formula & space group & method & peak electromechanical coupling k² of the shear thickness mode [%] & maximum effective transverse piezoelectric stress constant of a clamped thin film [C/m²] & maximum harvesting FOM (e31,f)²/(ε_0ε_r) [GPa] \\
\hline
LaCoSeO₆ & P312 & r²SCAN+U & 1.1 & 0.47 & 1.7 \\